1. initially clean Mo(100) with 10.1 N atoms added per nm², recoil ejection of N from the surface, outward normal impulse on an outermost nitrogen atom bound to the surface via 5 molybdenum neighbors, 0.79 nm² simulation cell at 0 K: r2SCAN+rVV10 on r2SCAN geometries (remark: the same calculation in r2SCAN missed its lab check on differences between elements' cohesive energies) E_removal (neutral N to infinite separation, unrelaxed) 7.49 eV
2. amorphous In-Zn-O with In:Zn = 1:2, Zn atom (bonded to 4 O; 3.69 Å from the defect) at an O vacancy holding two H (charge +2; as one H on metal and a hydroxyl; the missing O was bonded to 1 In and 3 Zn; nearest metals Zn at 1.9 Å, Zn at 2.0 Å, In at 2.2 Å, Zn at 2.2 Å and Zn at 2.8 Å): r2SCAN (remark: not checked against measurements; a learned potential made the glass; without the cell's charged background, about 0.2 eV higher per unit of positive charge; with the core hole its sign may differ) Zn 1s XPS binding energy shift (initial-state approximation) referenced to the mean of all Zn sites in the defect-free film 0.07 eV, initial-state Zn 1s core-level binding energy shift relative to the same atom in the defect-free structure -0.06 eV